Simulation summary

r2SCAN gives NbAl3 [I4/mmm] (D022 structure, in uniaxial strain normal to (110), lateral lattice held) a longitudinal elastic constant C_L in the small-strain limit of 333 GPa. r2SCAN gives tantalum trialuminide [I4/mmm] (D0₂₂ structure, uniaxial strain normal to (100), lateral dimensions fixed) a longitudinal elastic constant C_L in the small-strain limit of 271 GPa.